Y<sub>2</sub>Pt<sub>8</sub>P [No. 38] / DFT (r2SCAN) / average Bader volume of Y 14.8 Å3 / average Bader volume of Pt 19.3 Å3 / average Bader volume of P 12.7 Å3
CoNiIrGa [No. 216] / DFT (r2SCAN) / average Bader volume of Co 10.9 Å3 / average Bader volume of Ni 10.3 Å3 / average Bader volume of Ir 18.2 Å3 / average Bader volume of Ga 10.5 Å3
Ag6ZnAl [P-6m2] / DFT (r2SCAN) / average Bader volume of Ag 17.8 Å3 / average Bader volume of Zn 13.6 Å3 / average Bader volume of Al 11.7 Å3
Mg8PdZn3 [P2] / DFT (r2SCAN) / average Bader volume of Mg 9.4 Å3 / average Bader volume of Pd 43.7 Å3 / average Bader volume of Zn 36.9 Å3
BaIrPdIn2 [P4/nmm] / DFT (r2SCAN) / average Bader volume of Ba 25.9 Å3 / average Bader volume of Ir 29.6 Å3 / average Bader volume of Pd 23.7 Å3 / average Bader volume of In 20.7 Å3
Fe<sub>3</sub>Ta<sub>2</sub>S<sub>8</sub> [No. 55] / DFT (r2SCAN) / average Bader volume of Fe 11.1 Å3 / average Bader volume of Ta 12.0 Å3 / average Bader volume of S 24.1 Å3
Sc<sub>4</sub>Zr [No. 87] / DFT (r2SCAN) / average Bader volume of Sc 18.3 Å3 / average Bader volume of Zr 48.8 Å3
Cr<sub>2</sub>Ni<sub>9</sub>Ga [No. 123] / DFT (r2SCAN) / average Bader volume of Cr 9.7 Å3 / average Bader volume of Ni 11.3 Å3 / average Bader volume of Ga 10.9 Å3
Sr<sub>2</sub>Zn<sub>2</sub>Ga<sub>3</sub> [No. 12] / DFT (r2SCAN) / average Bader volume of Sr 21.6 Å3 / average Bader volume of Zn 25.3 Å3 / average Bader volume of Ga 25.5 Å3
VCo<sub>2</sub>Ir [No. 123] / DFT (r2SCAN) / average Bader volume of V 8.8 Å3 / average Bader volume of Co 10.9 Å3 / average Bader volume of Ir 17.4 Å3
Ca<sub>2</sub>Ga<sub>2</sub>GeO<sub>7</sub> [No. 4] / DFT (r2SCAN) / average Bader volume of Ca 12.6 Å3 / average Bader volume of Ga 8.8 Å3 / average Bader volume of Ge 8.0 Å3 / average Bader volume of O 15.8 Å3
Sr<sub>2</sub>RhGa<sub>7</sub> [No. 115] / DFT (r2SCAN) / average Bader volume of Sr 18.8 Å3 / average Bader volume of Rh 23.2 Å3 / average Bader volume of Ga 20.2 Å3
WNi<sub>6</sub>Ir [No. 69] / DFT (r2SCAN) / average Bader volume of W 13.0 Å3 / average Bader volume of Ni 10.6 Å3 / average Bader volume of Ir 15.9 Å3
SrAgBiS<sub>3</sub> [No. 11] / r2SCAN+rVV10 / average Bader volume of Ag 18.4 Å3 / average Bader volume of Sr 19.1 Å3 / average Bader volume of Bi 21.1 Å3 / average Bader volume of S 29.1 Å3
BaCoN<sub>3</sub> [No. 12] / DFT (r2SCAN) / average Bader volume of Ba 27.6 Å3 / average Bader volume of Co 16.4 Å3 / average Bader volume of N 16.5 Å3
Mg2MnAl3S8 [R-3m] / DFT (r2SCAN) / average Bader volume of Mg 6.3 Å3 / average Bader volume of Mn 10.3 Å3 / average Bader volume of Al 4.7 Å3 / average Bader volume of S 28.6 Å3
In<sub>3</sub>Te [No. 139] / r2SCAN+rVV10 / average Bader volume of In 26.2 Å3 / average Bader volume of Te 35.4 Å3
Ti<sub>2</sub>MoAu<sub>2</sub> [No. 65] / DFT (r2SCAN) / average Bader volume of Ti 10.2 Å3 / average Bader volume of Mo 20.1 Å3 / average Bader volume of Au 22.8 Å3
V<sub>2</sub>Pd<sub>4</sub>Au<sub>3</sub> [No. 12] / DFT (r2SCAN) / average Bader volume of V 10.7 Å3 / average Bader volume of Pd 16.1 Å3 / average Bader volume of Au 18.1 Å3
VCo2Pt8 [C2/m] / DFT (r2SCAN) / average Bader volume of V 8.9 Å3 / average Bader volume of Co 10.1 Å3 / average Bader volume of Pt 16.2 Å3
Mg<sub>3</sub>Pd<sub>2</sub>Al<sub>9</sub> [No. 71] / DFT (r2SCAN) / average Bader volume of Mg 6.5 Å3 / average Bader volume of Pd 28.2 Å3 / average Bader volume of Al 18.6 Å3
BaTeO<sub>3</sub> [No. 14] / DFT (r2SCAN) / average Bader volume of Ba 24.5 Å3 / average Bader volume of Te 21.1 Å3 / average Bader volume of O 17.5 Å3
YMg<sub>9</sub>Cu<sub>2</sub> [No. 141] / DFT (r2SCAN) / average Bader volume of Y 23.3 Å3 / average Bader volume of Mg 11.6 Å3 / average Bader volume of Cu 53.0 Å3
Sr5Ca5Mg2 [C2/m] / DFT (r2SCAN) / average Bader volume of Sr 34.4 Å3 / average Bader volume of Ca 44.6 Å3 / average Bader volume of Mg 68.4 Å3